## gaseous C6F14, name: perfluorohexane
binary-encounter-Bethe (BEB) theory on Hartree-Fock orbitals with an ωB97M-V threshold results
remark: not checked against measurements; its ionization threshold is unsure
Maxwellian electron-impact ionization rate coefficient at T_e = 2 eV: 2.2e-17 m³/s
Maxwellian electron-impact ionization rate coefficient at T_e = 3 eV: 3.8e-16 m³/s
Maxwellian electron-impact ionization rate coefficient at T_e = 5 eV: 5.5e-15 m³/s
Maxwellian electron-impact ionization rate coefficient at T_e = 10 eV: 5.8e-14 m³/s

## reduced-density amorphous InGaZnO4 (ρ = 5.53 g cm⁻³), Ga atom (bonded to 4 O; 3.96 Å from the defect) at an O vacancy holding two H (charge 0; as two H on metals; the missing O was bonded to 3 In and 1 Ga; nearest metals Ga at 1.9 Å, In at 2.3 Å, In at 2.4 Å, In at 2.8 Å and In at 3.6 Å)
r2SCAN results
remark: not checked against measurements; a learned potential made the glass; includes a lasting rearrangement of the glass; with the core hole its sign may differ
Ga 1s binding energy shift in the initial-state approximation, relative to the Ga mean in the pristine film: -0.02 eV
Ga 1s binding energy shift in the initial-state approximation, relative to the same atom without the defect: -0.02 eV

## amorphous In-Ga oxide (In:Ga = 1:5), In atom (bonded to 5 O; 2.75 Å from the defect) at interstitial H (charge +1; as a hydroxyl; nearest metals Ga at 2.4 Å, Ga at 2.5 Å, In at 2.7 Å, Ga at 2.8 Å and Ga at 3.0 Å)
r2SCAN results
remark: not checked against measurements; a learned potential made the glass; without the cell's charged background, about 0.2 eV higher per unit of positive charge; with the core hole its sign may differ
In 1s binding energy shift in the initial-state approximation, relative to the In mean in the pristine film: 0.07 eV
In 1s binding energy shift in the initial-state approximation, relative to the same atom without the defect: 0.34 eV

## Al in place of one Rh atom 4.5 Å below the stepped Rh(211) surface
rev-vdW-DF2 results
remark: this method missed its lab check on pure metals
reaction energy ΔE for host + Al(s) → Al-substituted host + Rh(s): -1.64 eV

## the gas-phase dissociative electron attachment e⁻ + SiMe2(NH2) → SiMe(NH2) + CH3⁻
r2SCAN-D4//ωB97X-D3(BJ) results
remark: not checked against measurements
thermochemical threshold E_th(0 K): 2.30 eV

## amorphous mixed oxide of indium, gallium and zinc in the atomic proportions 1:1:2, O atom (bonded to 2 In, 1 Ga and 1 Zn; 3.69 Å from the defect) at an O vacancy holding two H (charge +2; as one H on metal and a hydroxyl; the missing O was bonded to 3 In and 1 Zn; nearest metals Zn at 1.9 Å, In at 2.0 Å, In at 2.3 Å, In at 2.9 Å and Zn at 3.7 Å)
LAK on r2SCAN geometries results
remark: such values missed their lab check; a learned potential made the glass
¹⁷O QCC (C_Q): 3.01 MHz

## vacuum-separated Hf0.5Zr0.5O2 (111) slab containing 5 cation planes and constructed from the non-centrosymmetric orthorhombic structure (space group Pca2_1), polar axis c, Hf and Zr in alternate planes, with 1 × (O replaced by 2 F) on each face per 45 Å² cell
one-shot HSE06 on r2SCAN+rVV10 orbitals and geometries results
remark: not checked against measurements; includes the effect of the field from its faces' net charge
area-normalized excess energy ΔE/2A (average of both faces, relative to the crystal and free HF and H2O at 0 K): 0.496 J/m^2
energy with respect to the bulk monoclinic (P21/c) phase and isolated HF and H2O molecules at 0 K: 206.8 meV per cation
E(products) − E(reactants) per O replaced by 2 F when the clean slab reacts with HF and liberates H2O: -2.263 eV

## clean hexagonal La2O3(0001) surface, reaction La* + Al(CH3)3(g) → [1 Al in La's place]* + La(CH3)3(g) at a top La atom (originally bonded to 6 O), 1.20 nm² cell
RPBE//r2SCAN+rVV10 results
remark: not checked against measurements
reaction energy for the conversion step: 3.37 eV

## amorphous In-Ga-Zn oxide (In:Ga:Zn = 5:1:3), O atom (bonded to 4 In; to 3 In and 1 Zn without the defect; 2.63 Å from the defect) at interstitial H (charge -1; as H on metal; nearest metals Zn at 1.7 Å, In at 1.9 Å, In at 2.9 Å, Zn at 3.1 Å and In at 3.5 Å)
r2SCAN results
remark: such values missed their lab check; a learned potential made the glass; usually not the lowest form at this charge; includes a lasting rearrangement of the glass
¹⁷O QCC (C_Q): 4.13 MHz
quadrupole asymmetry parameter η: 0.33

## amorphous HfO2 with 6.7 OH per nm², surface O atom (bonded to H and 2 Hf, and to Hf of the adsorbate; donating an H bond to O; 2.5 Å below the adsorbate-free surface's top heavy atom) beside intact adsorbed HfF4, coverage 0.84 per nm²
r2SCAN on r2SCAN+rVV10 geometries results
remark: one small patch, and a learned potential made the glass
Bader charge on O in the ground state: -1.37 e
Bader charge on O in the core-hole state, including the charge of the hole: -0.84 e

## pristine (010) facet of Pnma NiSi (smallest lattice constant b), surface Si atom (bonded to 4 Ni and Si, and to O of the adsorbate; 0.2 Å above the adsorbate-free surface's top heavy atom; one of 3 alike) beside intact adsorbed RuO4, coverage 0.89 per nm²
r2SCAN on r2SCAN+rVV10 geometries results
remark: the thin slab distorts; the surface is metastable, as it has a lower form; partly dissociated, with a bond stretched by over 18%; at best metastable, as a reacted form is lower
Bader charge on Si in the ground state: 1.19 e
Bader charge on Si in the core-hole state, including the charge of the hole: 0.55 e
spread of initial-state Si 2p3/2 binding-energy shifts over like sites (maximum minus minimum): 0.25 eV

## MeCHO adsorbed on dried amorphous SiO2, with strained, exposed Si and 1.4 free OH per nm², coverage 0.69 per nm², intact
ωB97M-V//r2SCAN+rVV10 results
remark: the same calculation in r2SCAN+rVV10 missed its lab check; one small patch, and a learned potential made the glass; the surface is metastable, as it has a lower form; at best metastable, as a reacted form is lower in r2SCAN+rVV10
adsorbate binding energy E_b (more negative = stronger binding): -1.21 eV

## Pd-for-Ta substitution in amorphous TaN, mean over sites
r2SCAN results
remark: not checked against measurements; a learned potential made the glass; some hops differ from the host atom's; only 2 sites gave a value; sites were chosen for an easy hop of the host's atom
vacancy binding energy, E_b, with a neighbouring Ta vacancy (positive if attractive): 0.34 eV

## the gas-phase reaction ZrHCl3 → ZrCl3 + H
CCSD(T)//PBE0-D3(BJ) results
remark: not checked against measurements
bond dissociation energy at 298 K (as an enthalpy): 289.8 kJ mol⁻¹

## second transition state in the aqueous cleavage of the Si-Ge bond of Si(OSiH3)2(GeH3)-GeH3 (a cluster model of SiGe under its native oxide) by water, 3 further explicit waters, in pure water, direct path with no adduct; at this point: H transfer
ωB97M-V/SMD//B3LYP-D4 results
central Si atomic charge (IAO): 1.55 e
intrinsic atomic orbital (IAO) charge of the departing germanium: -0.18 e

## alpha-aluminum oxide [R-3c], fluorine interstitial defect
HSE06 results
r_min(F–Al), charge state q = +3: 1.78 Å
r_min(F–Al), charge state q = +2: 1.79 Å
r_min(F–Al), charge state q = +1: 1.81 Å
r_min(F–Al), charge state q = -1: 1.80 Å

## cubic cobalt monosilicide [P2_13], O bound to the Co vacancy, O next to 2 Si and 1 Co
r2SCAN results
Bader charge on O: -1.59 e
Bader atomic volume of oxygen: 9.8 Å^3

## amorphous mixed oxide of indium, gallium and zinc in the atomic proportions 4:2:3, 13 O atoms (those within 4 Å of the defect) at interstitial H (charge -1; as H on metal; nearest metals Zn at 1.8 Å, In at 1.9 Å, Zn at 3.0 Å, Zn at 3.1 Å and In at 3.2 Å)
r2SCAN results
remark: not checked against measurements; a learned potential made the glass; usually not the lowest form at this charge; without the cell's charged background, about 0.2 eV higher per unit of positive charge
initial-state contribution to the mean oxygen 1s binding-energy shift from the same atoms in the absence of the defect: -0.17 eV

## gaseous SO(OH)2, name: sulfurous acid
ωB97M-V without VV10//ωB97X-D3(BJ) results
permanent dipole moment: 1.64 D

## amorphous mixed oxide of indium, gallium and zinc in the atomic proportions 1:2:1, O atom (bonded to 1 In and 2 Ga; 3.41 Å from the defect) at interstitial H (charge -1; as a hydroxyl; nearest metals Ga at 2.5 Å, Ga at 2.6 Å, Zn at 2.6 Å, In at 2.8 Å and Ga at 2.8 Å)
HSE06 on r2SCAN geometries results
remark: such values missed their lab check; a learned potential made the glass; it may ionize in a larger cell; metals trap two of the electrons, and in HSE06 such forms are almost never as stable as charge +1
¹⁷O QCC (C_Q): -3.99 MHz

## Si0.5Ge0.5(100)-2×1 with one H per dimer atom, post-replacement of 0.8 H/nm² with I, 1.23 nm² cell
r2SCAN+rVV10 results
remark: one random arrangement of the alloy; this method missed its lab check on level shifts
modification-induced vacuum level shift, measured against the potential deep inside the slab: 0.30 eV

## magnesia, zinc-for-magnesium substitution, charge 0, atom: O with 5 Mg at 2.08 to 2.10 Å and 1 Zn at 2.13 Å, 2.1 Å from the defect
PBEsol ΔSCF on r2SCAN geometries results
remark: such values missed their lab check
ΔBE(O 1s) vs. defect-free bulk: -0.03 eV

## pristine C54-TiSi2(001), reaction Mo(CO)6 → Mo(CO)5* + CO* (with further changes of bonds), 1.57 nm² cell, gas at 10 Pa
transition-state theory on rev-vdW-DF2//r2SCAN+rVV10 results
remark: this method missed its lab check on sticking probabilities; includes a rearrangement of the surface; other bonds change too; the adsorbed molecule has a nearly broken bond; the slab has a lower form
Arrhenius activation energy of the surface reaction starting from the adsorbed state at 250 °C: 0.36 eV
lg(k/s⁻¹) for the reaction starting from the adsorbed state, 250 °C: 9.9
log10 of the gross forward rate per site in s⁻¹ at 250 °C, not corrected for the reverse reaction: 4.2

## orthorhombic silicon carbodiimide nitride [Aea2], arsenic-for-silicon substitution
r2SCAN results
number of singly occupied orbitals in the +1 charge state: 0.0
number of singly occupied orbitals in the 0 charge state: 1
number of singly occupied orbitals in the -1 charge state: 0.0